Computed values

When Ag0.5Au0.5 (alloy, Fm-3m) is measured, the formation enthalpy is -0.95 kcal/mol (solid solution). According to SCAN+rVV10, monoclinic AgAu (P2<sub>1</sub>/m) has an E<sub>f</sub> of -0.09 eV atom⁻¹. At the r2SCAN meta-GGA level, tetragonal Au<sub>4</sub>CoZr<sub>5</sub> (P4/mmm) (remark: doubtful: it includes the strain energy of another functional's geometry) shows an E<sub>f</sub> of -0.48 eV atom⁻¹. At the SevenNet-l3i5 (machine-learned potential) level, trigonal O<sub>9</sub>Sr<sub>3</sub>Ta<sub>2</sub>Ti (P-3m1) shows an E<sub>f</sub> of -3.00 eV atom⁻¹. At the r2SCAN+D3(BJ) level, rhombohedral Bi<sub>3</sub>InTe<sub>6</sub> (R3m) shows an E<sub>f</sub> of -0.29 eV atom⁻¹. At the HSE06 hybrid DFT level, monoclinic ordered FePt<sub>2</sub>Se<sub>0.5</sub>S<sub>1.5</sub> (Cm) (remark: doubtful: it includes the strain energy of another functional's geometry) shows an E<sub>f</sub> of 0.05 eV atom⁻¹. According to SCAN, orthorhombic ordered Ge<sub>0.5</sub>Si<sub>0.5</sub>O<sub>2</sub> (Cmmm) has an E<sub>f</sub> of -2.38 eV atom⁻¹. At the DFT (PBEsol) level, In3Ga2Sb5 (C2) shows an E<sub>f</sub> of -0.09 eV atom⁻¹. At the DFT-LDA level, monoclinic ordered AlP<sub>0.6</sub>As<sub>0.4</sub> (C2) shows an E<sub>f</sub> of -0.55 eV atom⁻¹. According to SevenNet-0+D3(BJ) (machine-learned potential), triclinic C<sub>4</sub>H<sub>8</sub>N<sub>10</sub>O<sub>8</sub> (P-1) has an E<sub>f</sub> of -0.22 eV atom⁻¹. At the PET-OMAD-S (machine-learned potential) level, HfZr2Pt4As4 (I-42m) shows an E<sub>f</sub> of -0.76 eV atom⁻¹. At the SCAN+rVV10 level, orthorhombic AlCa<sub>2</sub>Ir<sub>2</sub> (Immm) (remark: doubtful: it includes the strain energy of another functional's geometry) shows an E<sub>f</sub> of -0.70 eV atom⁻¹. According to DFT (PBEsol), Ti4SnC2Se (P-6m2) has an E<sub>f</sub> of -0.99 eV atom⁻¹. At the MS0 level, rhombohedral ordered LaAs<sub>0.8</sub>P<sub>0.2</sub> (R-3m) (remark: doubtful: it includes the strain energy of another functional's geometry) shows an E<sub>f</sub> of -1.67 eV atom⁻¹. According to DFT (PBEsol), cubic AlFe<sub>2</sub>Hf (Pm-3m) has an E<sub>f</sub> of -0.37 eV atom⁻¹. According to r2SCAN+rVV10, monoclinic HfS<sub>4</sub>Sn (P2/m) has an E<sub>f</sub> of -1.18 eV atom⁻¹. According to PET-OMAD-S (machine-learned potential), orthorhombic GaLi<sub>2</sub>Se<sub>4</sub>Tl (Aem2) has an E<sub>f</sub> of -0.71 eV atom⁻¹. At the DFT (PBEsol) level, orthorhombic ordered MgGeP<sub>1.5</sub>As<sub>0.5</sub> (Amm2) (ordering with P1 symmetry, 50% of pairs unlike) shows an E<sub>f</sub> of -0.16 eV atom⁻¹. At the OFR2 level, tetragonal Al<sub>5</sub>NiPtRu<sub>3</sub> (P4mm) shows an E<sub>f</sub> of -0.76 eV atom⁻¹. According to optPBE-vdW, tetragonal Be<sub>2</sub>PbSb<sub>4</sub>Sn (I-4) has an E<sub>f</sub> of 0.06 eV atom⁻¹. At the r2SCAN meta-GGA level, tetragonal Pt<sub>2</sub>ScZn<sub>2</sub> (P4/mmm) shows an E<sub>f</sub> of -0.76 eV atom⁻¹. According to DFT (PBEsol), monoclinic AsGa<sub>8</sub>In<sub>4</sub>PSb<sub>10</sub> (Cm) has an E<sub>f</sub> of -0.09 eV atom⁻¹. At the HSE06 hybrid DFT level, tetragonal AlFe<sub>3</sub>Pt<sub>12</sub> (P4/mmm) (remark: not the ground state; doubtful: it includes the strain energy of another functional's geometry) shows an E<sub>f</sub> of -0.56 eV atom⁻¹. At the r2SCAN meta-GGA level, hexagonal Cr<sub>6</sub>Ge<sub>6</sub>Ti (P6/mmm) shows an E<sub>f</sub> of 0.00 eV atom⁻¹. According to PET-MAD-S 1.6 (machine-learned potential), monoclinic ordered Ta<sub>0.5</sub>Nb<sub>0.5</sub>C (Pm) has an E<sub>f</sub> of -0.72 eV atom⁻¹.